Simulation summary

Pb<sub>2</sub>TiRuO<sub>6</sub> (Pmm2), +1.6% (001) biaxial strain, out-of-plane dimension fixed | HSE | largest spin moment on one atom: 1.098 μB
LuFe3B4O12 (R32) | r²SCAN | largest spin moment on one atom: 4.200 μB
HfVTi<sub>2</sub>O<sub>8</sub> (Pmm2) | r²SCAN+D3(BJ) | largest spin moment on one atom: 0.856 μB
Sr<sub>2</sub>TiRuO<sub>6</sub> (I4/m) | HSE | largest spin moment on one atom: 1.498 μB